DFT results

With harmonic transition-state theory on RPBE//rev-vdW-DF2, we obtain for the reaction Ir(MeCp)(chd)* + O* → Ir(cyclo[CH2CHCHCHCHCH])(MeCp)* + OH* on Ir(211) precovered with 7.7 O per nm² (1.82 nm² cell, chd: 1,3-cyclohexadiene) (remark: an adsorbate's ring lies on the surface, and has nearly left its metal; an adsorbed state may be short-lived; the barrier may be far too high, as the path may not begin at the reactant's lowest pose; may be too fast, as any rise to the separated fragments isn't counted) a log10 of the forward rate constant in s⁻¹ at 200 °C, per site at unit coverages of -11.9, a log10 of the forward rate constant in s⁻¹ at 300 °C, per site at unit coverages of -7.8 and a log10 of the forward rate constant in s⁻¹ at 400 °C, per site at unit coverages of -5.0. Calculations on Rh(CH$_{2}$CHCH$_{2}$)(CO)$_{2}$(ads) → Rh(CH$_{2}$CHCH)(CO)$_{2}$(ads) + H(ads) on Rh(111) at a NH precoverage of 6.0 nm⁻² (slab cell with a surface area of 1.01 nm²) with harmonic transition-state theory on RPBE//rev-vdW-DF2 (remark: the layer rearranges into a higher form than its reference, and a lower one may exist; may be too fast, as any rise to the separated fragments isn't counted) yield a 200 °C forward rate constant, log10(k/s⁻¹) of 1.2, a 300 °C forward rate constant, log10(k/s⁻¹) of 3.3, a 400 °C forward rate constant, log10(k/s⁻¹) of 4.7 and a log10 of the probability of reaction per impinging gas molecule at 300 °C, provided the layer does not block it of -11.8. With harmonic transition-state theory on optB88-vdW//rev-vdW-DF2, we obtain for the elementary step SiH$_{4}$* → SiH$_{3}$* + H* on I-covered Mo(110) with 6.2 preadsorbed I atoms per nm² (slab cell with a surface area of 1.12 nm²) (remark: the same calculation in rev-vdW-DF2 missed its lab check on clean surfaces' barriers; the layer rearranges into a higher form than its reference, and a lower one may exist; it may split as it lands; the saddle is mainly another motion than the bond's breaking) a 200 °C forward rate constant, log10(k/s⁻¹) of 13.0, a 300 °C forward rate constant, log10(k/s⁻¹) of 13.1 and a 400 °C forward rate constant, log10(k/s⁻¹) of 13.1. With harmonic transition-state theory on optB88-vdW//rev-vdW-DF2, we obtain for the reaction Ru(MeCp)2* → Ru(cyclo[C(CH2)CHCHCHCH])(MeCp)* + H* on Ru(0001) precovered with 7.5 O per nm² (slab cell with a surface area of 1.59 nm²) (remark: the same calculation in rev-vdW-DF2 missed its lab check on clean surfaces' barriers; the barrier may be too high, as the path starts above the reactants' lowest state; may be too fast, as any rise to the separated fragments isn't counted) a 200 °C forward rate constant, log10(k/s⁻¹) of 3.2, a 300 °C forward rate constant, log10(k/s⁻¹) of 4.9 and a 400 °C forward rate constant, log10(k/s⁻¹) of 6.1.